Hf2SrBaO6 (P4/mmm, No. 123), uniaxial strain ε = -1% along [001]; GGA-PBEsol; electron effective mass m* 0.47 m₀
SnK2Cl6 (Fm-3m, No. 225), pressure: 1 GPa; GLLB-SC; electron effective mass m* 0.48 m₀
cubic perovskite CaSnO3 (Pm-3m); LDA; electron effective mass m* 0.22 m₀
Sn2Si3C5 (R3m, No. 160), +2% (10-10) biaxial strain; GGA-PBEsol; electron effective mass m* 0.32 m₀
Zn4S3Se (P3m1); PBE+D3; electron effective mass m* 0.16 m₀
ZrHfPb2O6 (R3m, No. 160), uniaxial strain ε = +0.5% along [11-20]; GGA-PBEsol (remark: doubtful); electron effective mass m* 0.35 m₀
alpha-Si3N4, +0.8% (10-10) biaxial strain; RPBE; electron effective mass m* 0.72 m₀; vs experiment: Si3N4 (amorphous): electron mass = 0.5 m_e (film, approximate value)
SnSiGe2 (I-42d), -3% biaxial strain in the (001) plane; GGA-PBEsol (remark: doubtful: the gap is so narrow that the bands may be inverted); electron effective mass m* 0.25 m₀
ScInN2 (R-3m); GGA-PBE; electron effective mass m* 0.42 m₀
Si2GeO6 (C222, No. 21), (001) biaxial strain, ε∥ = +2.25%, ε⊥ = 0; GGA-PBEsol; electron effective mass m* 0.53 m₀
Al2SeS (R3m), +2.4% biaxial strain in the (0001) plane; PBE+D4; electron effective mass m* 0.46 m₀
GaInC3N6 (R3c, No. 161); GGA-PBEsol; electron effective mass m* 0.89 m₀
SnSi4Ge5 (Cm, No. 8), uniaxial strain ε = +2.4% along [001]; PBE+rVV10L (remark: doubtful: the gap is so narrow that the bands may be inverted); electron effective mass m* 0.13 m₀
TiSiO4 (Cmmm, No. 65); r2SCAN+rVV10; electron effective mass m* 0.89 m₀
HfSnO2S (P4/mmm, No. 123); GGA-PBE; electron effective mass m* 0.14 m₀
gamma-Sn3N4, pressure: 12 GPa; GLLB-SC; electron effective mass m* 0.16 m₀
WSSe (P-6m2, No. 187), +2% (0001) biaxial strain; LDA; electron effective mass m* 0.41 m₀
CdMgSSe (P3m1, No. 156), uniaxial strain ε = +2.4% along [11-20]; GGA-PBEsol; electron effective mass m* 0.16 m₀
Al2Ga2PAs3 (P-4m2, No. 115), -1% (001) biaxial strain; r²SCAN; electron effective mass m* 0.33 m₀
wurtzite BP; GGA-PBE; electron effective mass m* 0.35 m₀; vs experiment: BP (zincblende, F-43m): electron mass = 0.67 m_e (300 K)
Ge3Si7 (Imm2, No. 44), -1.5% (001) biaxial strain; r²SCAN; electron effective mass m* 0.25 m₀
ZrCs2Br3I3 (R3m, No. 160), +1% (0001) biaxial strain; GGA-PBEsol (remark: doubtful); electron effective mass m* 1.28 m₀
Mo3WS8 (P-6m2, No. 187), uniaxial strain ε = -1.5% along [11-20]; LDA (remark: doubtful); electron effective mass m* 0.56 m₀
TiZrPb2O6 (I4/m, No. 87), -1.5% (001) biaxial strain; GGA-PBEsol (remark: doubtful); electron effective mass m* 0.81 m₀